Simulation summary

Q: What does r2SCAN meta-GGA give for Nd2Zr2O7 [Fd-3m]?
A: The D_calc is 6.30 g/cc and the decomposition energy (negative if stable) is -27 meV/atom.
When it is measured, the density is 6.34 g/cm³.

Task: estimate the r2SCAN+rVV10 result for Cs2HfTe3 [Cmcm].
Answer: D_calc 5.23 g/cc, decomposition energy (negative if stable) -17 meV/atom and E_coh per atom 3.85 eV per atom

Task: estimate the r2SCAN+D3 result for (HF)(NF3) [No. 36].
Answer: D_calc 2.04 g/cc and decomposition energy (negative if stable) 7 meV/atom

Q: What does r2SCAN meta-GGA give for Li3Cu2P2 [No. 115]?
A: The D_calc is 3.92 g/cc, the decomposition energy (negative if stable) is 62 meV/atom, the E_coh per atom is 3.27 eV per atom and the density of states at the Fermi energy is 0.27 per eV per atom.

Q: What does r2SCAN meta-GGA give for BaHf4S8 [No. 160]?
A: The D_calc is 5.28 g/cc, the decomposition energy (negative if stable) is -11 meV/atom, the E_coh per atom is 5.86 eV per atom and the density of states at the Fermi energy is 0.34 per eV per atom.

Q: What does r2SCAN meta-GGA give for K2Bi2Ta2WO12 [Ama2]?
A: The D_calc is 8.05 g/cc, the decomposition energy (negative if stable) is 18 meV/atom and the E_coh per atom is 5.75 eV per atom.

Q: What does r2SCAN+rVV10 give for Cs3Zr4Se8 [No. 166]?
A: The D_calc is 5.29 g/cc, the decomposition energy (negative if stable) is 29 meV/atom, the E_coh per atom is 4.80 eV per atom and the density of states at the Fermi energy is 0.42 per eV per atom.

Task: estimate the r2SCAN meta-GGA result for SrAg2 [No. 74].
Answer: D_calc 6.58 g/cc, decomposition energy (negative if stable) -43 meV/atom, E_coh per atom 2.80 eV per atom and density of states at the Fermi energy 0.35 per eV per atom

Task: estimate the r2SCAN+rVV10 result for RbSrCl3 [No. 62].
Answer: D_calc 2.84 g/cc, decomposition energy (negative if stable) 33 meV/atom and E_coh per atom 4.00 eV per atom

Task: estimate the DFT (PBEsol) result for Ac5CoSe4 [R-3m].
Answer: D_calc 8.42 g/cc and density of states at the Fermi energy 0.45 per eV per atom

Q: What does r2SCAN meta-GGA give for Ni2Be4P [P4/mmm]?
A: The D_calc is 4.36 g/cc, the E_coh per atom is 4.20 eV per atom and the density of states at the Fermi energy is 0.241 per eV per atom.

Task: estimate the r2SCAN+rVV10 result for Ti2Si2N5 [P-3m1].
Answer: D_calc 4.08 g/cc, E_coh per atom 6.35 eV per atom and density of states at the Fermi energy 0.14 per eV per atom

Task: estimate the r2SCAN+U result for BaNiF5 [C2/m].
Answer: D_calc 5.08 g/cc and decomposition energy (negative if stable) 17 meV/atom

Task: estimate the r2SCAN+rVV10 result for NaBaP [P-62m].
Answer: D_calc 3.77 g/cc, decomposition energy (negative if stable) -75 meV/atom and E_coh per atom 3.29 eV per atom

Task: estimate the rev-vdW-DF2 result for BaPdBr6 [No. 149].
Answer: D_calc 4.02 g/cc

Task: estimate the DFT (PBEsol) result for RbReO3 [No. 221].
Answer: D_calc 8.81 g/cc and density of states at the Fermi energy 0.32 per eV per atom

Task: estimate the r2SCAN meta-GGA result for NaZn4Sb3 [No. 194].
Answer: D_calc 5.41 g/cc, decomposition energy (negative if stable) 37 meV/atom, E_coh per atom 1.99 eV per atom and density of states at the Fermi energy 0.12 per eV per atom

Q: What does r2SCAN meta-GGA give for LaAu2Si2 [I4/mmm]?
A: The D_calc is 9.99 g/cc, the decomposition energy (negative if stable) is -33 meV/atom, the E_coh per atom is 4.70 eV per atom and the density of states at the Fermi energy is 0.26 per eV per atom.

Task: estimate the r2SCAN meta-GGA result for Nb3Bi2 [No. 139].
Answer: D_calc 9.60 g/cc, decomposition energy (negative if stable) -20 meV/atom, E_coh per atom 4.84 eV per atom and density of states at the Fermi energy 0.55 per eV per atom

Task: estimate the DFT (PBEsol) result for SrWN3 [No. 1].
Answer: D_calc 7.40 g/cc

Task: estimate the r2SCAN meta-GGA result for LiPd2Sb [No. 225].
Answer: D_calc 8.96 g/cc, decomposition energy (negative if stable) -26 meV/atom, E_coh per atom 3.69 eV per atom and density of states at the Fermi energy 0.39 per eV per atom

Q: What does r2SCAN+rVV10 give for MgHfN2 [No. 141]?
A: The D_calc is 8.65 g/cc, the decomposition energy (negative if stable) is -158 meV/atom and the E_coh per atom is 6.27 eV per atom.

Task: estimate the r2SCAN meta-GGA result for SrCo2Ge2O7 [Cmcm].
Answer: D_calc 4.44 g/cc, decomposition energy (negative if stable) 38 meV/atom and E_coh per atom 5.11 eV per atom

Q: What does r2SCAN meta-GGA give for BaGa2Te4 [Cccm]?
A: The D_calc is 5.18 g/cc, the decomposition energy (negative if stable) is -50 meV/atom and the E_coh per atom is 3.35 eV per atom.

Task: estimate the r2SCAN+U result for inverse trirutile Cr2WO6 [P42/mnm].
Answer: D_calc 6.81 g/cc and decomposition energy (negative if stable) -19 meV/atom
Measurements on it find a density of 6680 kg/m³.

Task: estimate the DFT (PBEsol) result for Li2Nb3Si4 [No. 38].
Answer: D_calc 5.29 g/cc and density of states at the Fermi energy 0.49 per eV per atom

Task: estimate the r2SCAN meta-GGA result for orthorhombic BaCu2S2.
Answer: D_calc 5.67 g/cc, decomposition energy (negative if stable) 3 meV/atom and E_coh per atom 4.27 eV per atom

Task: estimate the r2SCAN meta-GGA result for La3Bi2SbTe2 [No. 139].
Answer: D_calc 7.37 g/cc, decomposition energy (negative if stable) 61 meV/atom, E_coh per atom 4.32 eV per atom and density of states at the Fermi energy 0.19 per eV per atom

Task: estimate the DFT (PBE) result for Li2NiAl3 [No. 166].
Answer: D_calc 2.71 g/cc, decomposition energy (negative if stable) 130 meV/atom, E_coh per atom 3.29 eV per atom and density of states at the Fermi energy 0.33 per eV per atom

Task: estimate the r2SCAN meta-GGA result for InHfS2 [No. 166].
Answer: D_calc 6.17 g/cc, decomposition energy (negative if stable) 79 meV/atom, E_coh per atom 4.94 eV per atom and density of states at the Fermi energy 0.46 per eV per atom

Q: What does r2SCAN meta-GGA give for 1H-CaAlSi [P-6m2]?
A: The D_calc is 2.36 g/cc, the decomposition energy (negative if stable) is -3 meV/atom, the E_coh per atom is 3.89 eV per atom and the density of states at the Fermi energy is 0.32 per eV per atom.

Task: estimate the r2SCAN meta-GGA result for RbNaZn2Bi2 [No. 164].
Answer: D_calc 5.81 g/cc, decomposition energy (negative if stable) 6 meV/atom, E_coh per atom 1.88 eV per atom and density of states at the Fermi energy 0.01 per eV per atom